At the r2SCAN-D4//ωB97X-D3(BJ) level, the gas-phase dissociative ionization e⁻ + V(OMe)3 → V(OMe)2⁺ + OCH3 + 2 e⁻ (remark: not checked against measurements) shows a 0 K thermochemical limit for the reaction of 10.58 eV.

At the LAK + defect scattering theory level, off-center F on the Rh site in cubic Al1 Rh1 (Pm-3m, No. 221) (remark: not checked against measurements; may not be converged with the cell's size) shows a specific residual resistivity (dilute limit) of 23.7 μΩ cm per at.%.

According to HSE06 on r2SCAN geometries, an In atom (bonded to 5 O; 3.81 Å from the defect) at an O vacancy holding two H (charge +2; as one H on metal and a hydroxyl; the missing O was bonded to 2 In and 1 Ga; nearest metals Ga at 1.8 Å, In at 2.3 Å, In at 2.4 Å, Ga at 3.2 Å and In at 3.4 Å) in low-density a-InGaZnO4 model with ρ = 5.24 g·cm⁻³ (remark: such values missed their lab check, which had only other elements; a learned potential made the glass) has a C_Q(¹¹⁵In) of 237 MHz.

According to LAK ΔSCF on r2SCAN geometries, an O atom (neighbours Zn at 1.88 Å (which has 3 O), Zn at 2.11 Å (4 O), In at 2.15 Å (6 O), In at 2.21 Å (6 O); 2.75 Å from the defect) at an O vacancy holding one H (charge +1; as H on metal; the missing O was bonded to 1 Ga and 2 Zn; nearest metals Zn at 1.9 Å, Ga at 1.9 Å, Zn at 2.3 Å, Zn at 3.5 Å and In at 3.6 Å) in amorphous phase of In-Ga-Zn-O with 1:1:4 cation stoichiometry (remark: not checked against measurements; a learned potential made the glass; without the cell's charged background, about 0.2 eV higher per unit of positive charge) has an O 1s XPS binding energy shift vs. the mean over O atoms in the defect-free film of 0.44 eV.

According to r2SCAN on r2SCAN+rVV10 geometries, a surface O atom (bonded to 3 Mo, and to Ga of the adsorbate; 0.1 Å above the adsorbate-free surface's top heavy atom) beside intact adsorbed GaEt3 on Mo(110), with half a layer of O in threefold hollows (2×1) (coverage 0.89 per nm²) (remark: at best metastable, as a reacted form is lower) has a Bader charge on O in the ground state of -1.17 e and a Bader charge on core-ionised O, counting the hole's positive charge of -0.80 e.

According to transition-state theory on PBE0-D3(BJ), the gas-phase reaction ZrCl3(NHtBu) → ZrCl3(NH2) + Me2C=CH2 (remark: not checked against measurements) has a log10 of the high-pressure-limit unimolecular rate constant k∞ in s⁻¹ at 200 °C of -13.9, a log10 of the high-pressure-limit unimolecular rate constant k∞ in s⁻¹ at 300 °C of -9.0 and a log10 of the high-pressure-limit unimolecular rate constant k∞ in s⁻¹ at 400 °C of -5.4.

According to r2SCAN+rVV10, the reaction Si-N + H2 → Si-H + H-N of one molecule with one Si-N bond in amorphous SiCN:H with a hydrogen content of 39 at.% (simulation cell Si36N22C28H54) (at one 1.79 Å bond picked for a low transition state, with the attacked Si bonded to 1 N and 3 C, and the leaving N to 3 Si at angles of 106° and 115° to the bond, before the molecule comes) (remark: the glass is a bond-switching model) has a net Bader charge of the silicon atom under attack of 2.86 e and a Bader charge on the leaving N atom of -2.30 e.

At the r²SCAN level, an In atom (neighbours O at 2.09, 2.11, 2.11, 2.19 and 2.19 Å; nearest metal Zn at 3.00 Å; 2.99 Å from the defect) at interstitial H (charge 0; as H on metal; nearest metals Zn at 1.7 Å, Zn at 1.8 Å, In at 3.0 Å, In at 3.1 Å and Zn at 3.2 Å) in amorphous In-Zn oxide (In:Zn = 1:1) (remark: a learned potential made the glass; the structure isn't a minimum in HSE06; this method's Ga and In couplings were 30 to 70% too small in two measured radicals; the isotropic part lacks core polarization; this form is never the stable one in HSE06) shows an A_iso(¹¹⁵In) of -44.1 MHz, a ¹¹⁵In A-tensor principal value (smallest by absolute value) of -42.8 MHz, a principal value of A(¹¹⁵In) with the second-largest magnitude of -43.7 MHz and a ¹¹⁵In A-tensor principal value (largest by absolute value) of -45.6 MHz.

At the transition-state theory on optB88-vdW//r2SCAN+rVV10 level, the reaction [CH3O]* + Ru(tmm)(CO)3 → [CH3O]Ru(tmm)(CO)2* + CO (Ru(tmm)(CO)3 = tricarbonyl(trimethylenemethane)ruthenium) at a full inhibitor layer of trimethoxy(propyl)silane (bound by Si(nPr)(OMe)3 → SiC5H13O2* + CH3O*; 1.7 per nm²) on pristine TiN(100) (1.78 nm² supercell, gas pressure 10 Pa) (remark: not checked against measurements; from a constrained structure, not a true saddle; the constraint may raise the top; with estimated vibrations) shows a log10 of the reactive uptake coefficient at 250 °C of -21.8.

At the binary-encounter-Bethe (BEB) theory on Hartree-Fock orbitals with an ωB97M-V threshold level, gaseous Sb(OH) (name: hydroxoantimony) (remark: not checked against measurements) shows a total electron-impact ionization cross section at the peak of 6.39 Å² and a peak position of the electron-impact ionization cross section of 62 eV.

At the PBEsol ΔSCF on HSE06 geometries level, an O atom (bonded to 3 Al at 1.78 to 1.97 Å; 2.4 Å from the defect's centre; 1.6 Å into the amorphous Al2O3 from the interface) at an O vacancy (charge 0; 0.3 Å into the amorphous Al2O3 from the interface) in a stack of non-crystalline ZrO2 layer over a non-crystalline Al2O3 underlayer (remark: atoms' shifts narrowly missed their lab check; one small model of the interface; includes this model's interface dipole) shows an O 1s binding energy shift relative to the average inside the defect-free amorphous ZrO2 of 1.04 eV, an O 1s binding energy shift due to initial-state effects, relative to the line averaged over the interior of the amorphous ZrO2 before the defect is introduced of 0.33 eV and a final-state contribution to the O 1s core-level shift relative to the mean line inside defect-free amorphous ZrO2 of 0.71 eV.

At the r²SCAN level, a Zn atom (neighbours O at 1.93, 1.97 and 2.02 Å; H at 2.25 Å; nearest metal Zn at 2.89 Å; 2.18 Å from the defect) at an O vacancy holding one H (charge 0; as H on metal; the missing O was bonded to 1 Ga and 3 Zn; nearest metals Ga at 1.8 Å, Zn at 2.1 Å, Zn at 2.2 Å, Zn at 3.0 Å and Ga at 3.3 Å) in amorphous GaZnO_x (Ga/Zn = 1/2) (remark: a learned potential made the glass; this form is never the stable one in HSE06) shows a s-orbital spin population in the atom's PAW sphere of 0.018 electrons, a p-electron spin moment of the atom within its PAW sphere of 0.014 electrons and an atomic d spin population ρ_d within the PAW radius of 0.015 electrons.

At the r²SCAN level, zinc substituting for germanium in tetragonal Ge1 Si3 (P-4m2, No. 115) (ordered phase of the alloy) (remark: may be far off, from a poor partition) shows a Q_Bader(Zn), q = -1 of 0.03 e and a Q_Bader(Zn), q = -2 of 0.03 e.

At the ωB97M-V/SMD//B3LYP-D4 level, the splitting of the germanium–hydrogen bond of GeH(SiH3)2–H (a cluster mimicking SiGe) by the OH⁻ anion in water (3 extra explicit H2O, [etchant] = 1 M, direct route, no adduct) (remark: this method missed its lab check) shows an E_elec(RC) rel. to isolated reactants of -22.4 kJ mol⁻¹, an electronic energy of the transition state relative to the separated reactants (Ge-O forms, Ge-H breaks and H transfer) of 79.7 kJ/mol and an electronic energy of the post-reaction complex with respect to the separated reactants of -3.8 kJ mol⁻¹.

At the rev-vdW-DF2 level, the decomposition of surface-bound CHNH2 to surface-bound CNH2 and hydrogen adatom on Co(0001) (remark: the program warned about an electronic state) shows a breaking C-H bond distance at the TS of 1.43 angstrom, a ν_imag of the transition state (magnitude, slab frozen) of 532 1/cm, a net Bader charge of the adsorbate at the transition state of -0.29 e and a change in forward activation energy on including zero-point energy of -0.13 eV.

At the r2SCAN+rVV10 level, an antipolar o-Hf0.5Zr0.5O2 (011) film (Pbca, freestanding, 8 cation layers thick) (hkl relative to a 10.0 Å × 5.2 Å × 5.1 Å cell, alternating Hf and Zr cation planes, unpassivated) (remark: not checked against measurements) shows a mean metal–ligand bond distance ⟨d⟩ in metal layer 1 numbered from the termination with the higher vacuum level of 2.042 angstrom, a mean metal–ligand bond distance ⟨d⟩ in metal layer 2 numbered from the termination with the higher vacuum level of 2.135 angstrom, a mean metal–ligand bond distance ⟨d⟩ in metal layer 3 numbered from the termination with the higher vacuum level of 2.147 angstrom, a mean metal–ligand bond distance ⟨d⟩ in metal layer 4 numbered from the termination with the higher vacuum level of 2.143 angstrom, a mean metal–ligand bond distance ⟨d⟩ in metal layer 5 numbered from the termination with the higher vacuum level of 2.143 angstrom and a mean metal–ligand bond distance ⟨d⟩ in metal layer 6 numbered from the termination with the higher vacuum level of 2.146 angstrom.